DFT results

PBEsol run on Ta [Im-3m], (311) surface, 6.4 Å film finished: density of states within about 0.2 eV of the Fermi level = 1.282 states/eV per atom
r²SCAN run on F6InLa [Fm-3m, cubic], S replacing F, on 1 of 24 sublattice sites finished: lattice constant a = 8.638 Å, mean distance from the doped site to its 2 nearest neighbours = 2.740 Å
r2SCAN+SOC run on Mo4Nb3 [R-3, rhombohedral] finished: density of states within about 0.4 eV of the Fermi level = 0.593 states/eV per atom
MS1 run on lithium ozonide(100) surface [Imm2, orthorhombic], slab thickness = 6.8 Å finished: work function = 5.1 eV